{"compound": "amorphous Si3N4", "system": "As on N's site", "method": "hybrid DFT (HSE06)", "remark": "this method missed its lab check in oxides; a learned potential made the glass; only 2 of 6 sites gave a value", "standard deviation over sites of the vertical charge transition level above the VBM, charge -1 to 0 [eV]": 0.73}
{"compound": "amorphous La18.18Si18.18O63.64 (at.%)", "system": "vanadium dopant on a La site", "method": "hybrid DFT (HSE06)", "remark": "this method missed its lab check; a learned potential made the glass; often inside a band", "standard deviation over sites of the vertical charge transition level above the VBM, charge 0 to -1 [eV]": 0.36}